Simulation summary

With r2SCAN+rVV10//rev-vdW-DF2, we obtain for Ru(acac)2(CO)2(ads) → Ru(acac)2(CO)(ads) + CO(ads) on O-precovered Ru(0001) (7.5 O/nm²) (1.59 nm² cell, acac: acetylacetonate) (remark: the same calculation in rev-vdW-DF2 missed its lab check on clean surfaces' barriers; any barrier to entering the layer is left out) an ETS relative to the gas-phase reactant of -2.25 eV.